formula; space group; method; theoretical band gap [eV]
PdPtRu2Si4; Pm; PBE; 0.00